V_O–H complex with a single H in low-density a-InGaZnO4 (density 4.75 g/cm³), charge state q = 0, H with one Zn neighbor at 1.75 Å, In neighbors at 1.98 and 2.02 Å and the closest O 2.55 Å away by DFT-r2SCAN (remark: a learned potential made the glass) => Bader charge of H -0.47 e
TiSi2 (space group Cmcm), interstitial H, most stable site, H next to 2 Si and 2 Ti by DFT-r2SCAN => Bader charge on H -0.68 e, V_Bader(H) 4.7 Å^3
one H substituting for O in amorphous In-Ga-Zn oxide (In:Ga:Zn = 2:3:1), charge: 0, H–Ga bond: 1.54 Å, nearest O to H: 2.64 Å by DFT-r2SCAN (remark: a learned potential made the glass) => Bader charge of H -0.34 e